{"compound": "quaternary Heusler CrFeCoGe", "space_group": "F-43m", "system": "(110) surface, 4.0 Å film", "method": "HSE06", "remark": "doubtful", "workfunction [eV]": 4.24}